First-principles data

With PET-OMat-S (machine-learned potential), we obtain for the Pb1 Te2(001) surface (Pa-3, cubic) (d_slab = 15.3 Å) a γ_surf of 0.13 J/m^2. Calculations on Ba1 Bi1 Y1 (I4/mmm, tetragonal) with PET-OMAD-S (machine-learned potential) yield a compression modulus of 31 GPa. With HSE06 hybrid DFT, we obtain for a neutral Ti vacancy (next to 4 C and 2 N) in Hf3Ti2C2N3 (Imm2) (50-atom cell, from the pure elements) (remark: doubtful: it includes the strain energy of another functional's geometry) a ΔEf of 4.99 eV. Calculations on the neutral point defect V_Mn in Ge1 Mn3 Nb2 (R-3m, rhombohedral) (24-atom cell, μi = μi(pure element)) with DFT (PBEsol) yield a ΔEf of 2.37 eV. With HSE06 hybrid DFT, we obtain for the (10-10) surface of Mg2Pd3Sn (P-3m1) (15.6 Å film) a computed bandgap of 0.00 eV. Calculations on a free-standing 2D crystal of Mo1 S2 Se2 W1 (Pmc21, orthorhombic) (1 monolayer) with vdW-DF3-opt2 yield an electron affinity (EA) of 4.17 eV. Calculations on the neutral point defect Ir_Al (site 2 of 2) in Al4 Ga1 Ir5 (P4/mmm, tetragonal) (simulation box of 40 atoms) with HSE06 hybrid DFT yield a DOS within ~0.4 eV of EF of 0.270 states/eV per atom. Calculations on the point defect Te_I in Be1 I4 Zn1 (C2, monoclinic) (1 in every 24 substituted) with SevenNet-0+D3(BJ) (machine-learned potential) yield an energy of substitution of 1.57 eV. With HSE06 hybrid DFT, we obtain for the neutral point defect Zn_Be in B2 Ba1 Be2 F2 O6 Zn1 (P-3, trigonal) (simulation box of 42 atoms) a computed maximum gap around the Fermi energy of 6.778 eV and a computed energy separation between the highest filled and lowest empty states of 6.778 eV. Calculations on Ge substituting for B in Mg3BN3 (P63/mmc) (1 in 8) with GAM (remark: doubtful) yield a computed maximum gap around the Fermi energy of 0.656 eV. Calculations on the neutral point defect Rb_i in Au1 C2 Rb1 (P4/mmm, tetragonal) (32-atom cell, μi = μi(pure element)) with PBEsol+D3(BJ) (remark: doubtful: it includes the strain energy of another functional's geometry) yield a ΔEf of -0.72 eV. With DFT (PBEsol), we obtain for the neutral point defect Cr_i in Cr1 O4 Sn1 (I-4m2, tetragonal) (simulation box of 30 atoms) (remark: doubtful) a largest on-site spin moment of 2.535 μB. With WC, we obtain for a neutral Ba vacancy in BaMg2As2O8 (R-3) (52-atom cell, from the pure elements) (remark: doubtful: it includes the strain energy of another functional's geometry) a ΔEf of 11.33 eV. With DFT (PBEsol), we obtain for Mg12S10TeSe (C2) an average electron effective mass of 0.26 mₑ. With MACE-MPA-0 (machine-learned potential), we obtain for Cu2NiAsS4 (I-42m) an elastic tensor component C44 of 26.23 GPa, a Poisson's ratio (Hill) of 0.367, a vL (polycrystal) of 4.359 km/s, a shear sound speed (polycrystalline) of 1.997 km/s and a θD^el of 254.5 K. Calculations on the neutral point defect Ag_Pd in Ag2 Pd3 S1 (P4132, cubic) (24-atom cell, μi = μi(pure element)) with DFT (PBEsol) yield a ΔEf of 0.87 eV. With DFT (PBEsol), we obtain for the (10-11) surface of Co4Pd (R-3m) (8.8 Å film) a γ_surf of 2.46 J/m^2. Calculations on the Ag1 Ca4 Cu1 N2(110) surface (Amm2, orthorhombic) (d_slab = 4.3 Å) with MACE-MPA-0 (machine-learned potential) yield a γ_surf of 1.05 J/m^2. Calculations on the point defect W_Ta in A15 Ta3Au (1 in every 24 substituted) with r²SCAN+rVV10 yield a DOS within ~0.4 eV of EF of 1.051 states/eV per atom. With HSE06 hybrid DFT, we obtain for Ir7 Pt1 (Fm-3m, cubic) a DOS within ~0.4 eV of EF of 0.855 states/eV per atom. Calculations on Hf2 S1 Se2 Te1 (Pm, monoclinic) with vdW-DF-C09 (remark: doubtful) yield a DOS within ~0.4 eV of EF of 0.120 states/eV per atom. With HSE06 hybrid DFT, we obtain for the point defect S_Te (next to 3 Sb) in a sheet of Sb1 Sc1 Se2 Te1 (1 in every 6 substituted) (remark: doubtful) an ionization potential (IP) of 5.22 eV. Calculations on C6 Hf2 Ta3 V1 (C2/m, monoclinic) with SOGGA yield a DOS within ~0.4 eV of EF of 0.327 states/eV per atom. Calculations on SrCa2Cr3Ni3P6 (F222) with MACE-MPA-0 (machine-learned potential) yield a VRH shear modulus G of 28.67 GPa, a Young's modulus (Voigt–Reuss–Hill average) of 74.64 GPa, a highest zone-center phonon frequency of the computed cell of 298.0 cm⁻¹, a SrCrNiP2–CaCrNiP2 mixing energy (I-4m2 endmembers as reference) of 10.22 meV per atom, a Poisson's ratio (Hill) of 0.302 and a vL (polycrystal) of 4.698 km/s.